We ran GW (G0W0@r2SCAN) on Sr₂OsH₆ (Fm-3m, No. 225) and found that its computed band gap is 4.1 eV. When AlCoRhNi (Pmmm, No. 47) is calculated with r2SCAN (remark: doubtful), the bulk modulus is 198 GPa. We ran PET-MAD-S 1.6 (machine-learned potential) on MgIn2Se4 (I-4) and found that its volume is 29 Å³ per atom. When Ta3VSn4 (Amm2) is calculated with PET-OMat-S (machine-learned potential), the volume is 22 Å³ per atom. We ran LDA on MgSO₄ (I-4, No. 82) and found that its computed band gap is 5.5 eV. When Na2MgZrSe4 (P2/m) is calculated with mTASK, the computed smallest direct gap is 1.712 eV. When CdMg₃ZnSTe₄ (Cm, No. 8) is calculated with LDA (remark: doubtful: it includes the strain energy of another functional's geometry), the energy of mixing from CdZn4STe4 and CdMg4STe4 in the Imm2 structure is 2.670 meV/atom. We ran r2SCAN on SiGeC₂ (P-4m2, No. 115) and found that its bulk modulus is 209 GPa.